Simulation summary

When AlPt2 (No. 51) (-1.5% biaxial strain in the (001) plane) is calculated with MEAM (force field), the volume is 14.3 Å³ per atom.